| Formula | Symmetry | Case | Method | Remark | Phonon frequency (below which 50% of the heat is carried) [THz] | Phonon mean free path (below which 50% of the heat is carried) [nm] |
|---|---|---|---|---|---|---|
| 4H-SiC | P63mc | Ag on Si's site, 4H polytype, hexagonal (h) Si site, neutral, 3 unpaired electrons, 1e20 defects/cm³, 300 K, relaxation-time approximation | HSE06 (partly with r2SCAN force constants) + T-matrix and Boltzmann transport | the same calculation in r2SCAN missed its lab check; leaves out scattering by the defect's spin or reorientation; from a small supercell, whose images affect the defect strongly | 2.6 | 490 |